Calculated properties

Formula & Case & Method & Remark & Result \\
\hline
low-density amorphous structure of InGaZnO$_4$ at 4.75 grams per cubic centimetre & O atom (bonded to 2 In and 1 Ga at 1.89 to 2.04 Å), defect-free, melt-quenched sample 8 & r2SCAN & such values missed their lab check; a learned potential made the glass & nuclear quadrupole coupling constant C_Q of ¹⁷O 4.61 MHz; EFG tensor asymmetry 0.27 \\
a-SiO$_2$ with a surface OH coverage of 4.1 per nm² & reaction [CH2O3S]H* + RuO4 → [CH2O3S]ORuO2(OH)* at a full inhibitor layer of methanesulfonic acid (bound by MeSO3H + OH* → CH3SO3* + H2O; 3.4 per nm²), in-plane cell area 1.45 nm² & r2SCAN+rVV10 & an unconfirmed saddle; one patch of a glass that a learned potential made; the slab has a lower form & reacting H···O separation at the transition state 1.09 Å; reacting C···O separation at the transition state 2.26 Å; reacting C···H separation at the transition state 1.52 Å \\